First-principles data

formula & functional & remark & result \\
\hline
GaSb$_{0.4375}$As$_{0.5625}$/InP heterojunction, strained to InP (001) & HSE06 + spin-orbit coupling & - & conduction-band offset (InP minus GaSb0.4375As0.5625) -0.0937 eV; valence-band offset (GaSb0.4375As0.5625 minus InP) 0.787 eV; calculated band gap of GaSb0.4375As0.5625 0.690 eV; calculated band gap of InP 1.38 eV \\
Pd(111) deposited on ZrO$_2$(001) (tetragonal zirconia structure) & r2SCAN+rVV10 & this method failed a lab check: a work of adhesion's change between two substrates & interfacial work of separation 1.22 J m-2; work of adhesion (limited to the metal's work of cohesion) 1.22 J m-2; Young's contact angle 111 ° \\